DFT results

A two-dimensional (2D) nanosheet of monoclinic Sn2PtSSe5 (Cm) (layer number N = 1) was studied in DFT (PBE) (remark: doubtful), where its IP equals 5.65 eV.
The (001) surface plane of tetragonal AgFeAs (P4/nmm) (thickness t = 12.2 Å) was studied in DFT (PBE) (remark: doubtful), where its surface formation energy equals 0.67 J/m2.
Within HSE06@PBE, the (11-20) surface plane of rhombohedral sodium yttrium sulfide (R-3m) (thickness t = 9.8 Å) is found to have an IP of 5.39 eV.
Within hybrid DFT (HSE06), the (11-20) surface plane of trigonal Cs2AgGaCl6 (P-3m1) (thickness t = 14.8 Å) is found to have a theoretical minimum direct band gap of 3.681 eV.
Y2BiSb3O8Br2 (I4mm) was studied in DFT (PBEsol), where its D_calc equals 6.686 g/cm³, its mean nearest-neighbour (NN) spacing equals 2.315 Å, its lattice parameter along the a axis equals 5.371 Å, its cell parameter along the c axis equals 17.91 Å, its mean Bi–neighbor distance (4 nearest neighbors) equals 2.270 Å and its mean Sb–neighbor distance (4 nearest neighbors) equals 2.147 Å.
Within PET-OMAD-S (machine-learned potential), the (11-20) surface plane of rhombohedral CsLuS2 (R-3m) (thickness t = 7.9 Å) is found to have a surface formation energy of 0.42 J/m2.
Within DFT (r2SCAN), the (110) surface of FePt2Hg (P4/mmm) (6.1 Å film) is found to have a magnetic moment of 0.99 μB/atom.
Within SevenNet-0 (machine-learned potential), monoclinic RuRh3Ni2 (C2/m) is found to have an E_form of 0.08 eV atom⁻¹.
The (11-20) surface of Ge3Si (R3m) (4.0 Å film, hydrogen-capped) was studied in MS2, where its electron affinity equals 2.69 eV.
monoclinic BaLa2ZrO6 (P2_1/c) was studied in DFT (PBEsol), where its m_e* equals 0.65 m₀.
Within DFT (PBE), neutral antisite Sb on the As sublattice in trigonal InBSbAs (P3m1) (calculated in a cell of 36 atoms) is found to have a DOS near E_F (about ±0.4 eV) of 0.112 states/eV per atom.
orthorhombic HfZrAu3In3 (Fmm2) was studied in PET-MAD-S 1.6 (machine-learned potential), where its bulk modulus K equals 104 GPa.